Computed values

Compound, Symmetry, System, Functional, Remark, net unpaired spin inside the atomic Voronoi polyhedron [electrons]
diamond cubic Si, Fd-3m, "Al on Si's site next to B on Si's site, charge -1, spin 1/2, about C3v symmetry, nucleus: Si with 4 Si at 2.36 to 2.40 Å, 3.61 Å from the atom with the most spin, mean of 3 alike", r²SCAN on HSE06 geometries, probably depends on the cell's size, 0.040